Calculated properties

We ran transition-state theory on r2SCAN+rVV10 on a homoepitaxial Cu adatom on Cu(110) under 3% biaxial compressive strain (remark: not checked against measurements) and found that its rate per path of hopping in the second easiest direction (25 °C) is 1.7e-08 s⁻¹, its rate per path of hopping in the second easiest direction (100 °C) is 0.00021 s⁻¹, its rate per path of hopping in the second easiest direction (250 °C) is 10 s⁻¹ and its rate per path of hopping in the second easiest direction (400 °C) is 3900 s⁻¹.
When a single Ir adatom on Ir(110)-(1×2), with missing rows is calculated with transition-state theory on RPBE with r2SCAN+rVV10's prefactor (remark: the same calculation in r2SCAN+rVV10 missed its lab check on barriers), the rate per path of hopping in the second easiest direction (25 °C) is 1.2e-09 s⁻¹, the rate per path of hopping in the second easiest direction (100 °C) is 2e-05 s⁻¹, the rate per path of hopping in the second easiest direction (250 °C) is 1.4 s⁻¹ and the rate per path of hopping in the second easiest direction (400 °C) is 650 s⁻¹.
We ran transition-state theory on PBEsol with r2SCAN+rVV10's prefactor on a single F adatom on bare AlN(10-10) (remark: the same calculation in r2SCAN+rVV10 missed its lab check on barriers) and found that its rate per path of hopping in the second easiest direction (25 °C) is 5.3e-35 s⁻¹, its rate per path of hopping in the second easiest direction (100 °C) is 2e-25 s⁻¹, its rate per path of hopping in the second easiest direction (250 °C) is 1.7e-14 s⁻¹ and its rate per path of hopping in the second easiest direction (400 °C) is 2e-08 s⁻¹.
We ran transition-state theory on r2SCAN+rVV10 on a single Si adatom on bare GaN(10-10) (remark: this method missed its lab check on barriers; the adatom is metastable, as it's lower once it enters or rearranges the surface; the program warned about an electronic state) and found that its rate per path of hopping in the second easiest direction (25 °C) is 2.9e-23 s⁻¹, its rate per path of hopping in the second easiest direction (100 °C) is 3.2e-16 s⁻¹, its rate per path of hopping in the second easiest direction (250 °C) is 3.4e-08 s⁻¹ and its rate per path of hopping in the second easiest direction (400 °C) is 0.00097 s⁻¹.
When one Al atom adsorbed on clean p(2×2)-reconstructed Si(100) with asymmetric dimers is calculated with transition-state theory on rev-vdW-DF2 with r2SCAN+rVV10's prefactor (remark: the same calculation in r2SCAN+rVV10 missed its lab check on barriers), the rate per path of hopping in the second easiest direction (25 °C) is 37000 s⁻¹, the rate per path of hopping in the second easiest direction (100 °C) is 1.9e+06 s⁻¹, the rate per path of hopping in the second easiest direction (250 °C) is 1.6e+08 s⁻¹ and the rate per path of hopping in the second easiest direction (400 °C) is 1.9e+09 s⁻¹.
When an isolated Cu adatom on the clean (001) surface of tetragonal β-Mo₂N-type W₂N is calculated with transition-state theory on rev-vdW-DF2 (remark: the same calculation in r2SCAN+rVV10 missed its lab check on barriers; the surface is metastable, as it has a lower form), the rate per path of hopping in the second easiest direction (25 °C) is 1.5e-05 s⁻¹, the rate per path of hopping in the second easiest direction (100 °C) is 0.056 s⁻¹, the rate per path of hopping in the second easiest direction (250 °C) is 670 s⁻¹ and the rate per path of hopping in the second easiest direction (400 °C) is 120000 s⁻¹.